r²SCAN+rVV10 run on MoO₃·H₂O (Cmc2₁) finished: net spin moment = 0.00 μB/atom
r²SCAN+rVV10 run on InHf₃C₂ (P6₃/mmc) finished: net spin moment = 0.00 μB/atom
r2SCAN run on RbSbF₄ (P2₁/m) finished: net spin moment = 0.00 μB/atom
r2SCAN run on PbAg₂Ba (Pmmn) finished: net spin moment = 0.00 μB/atom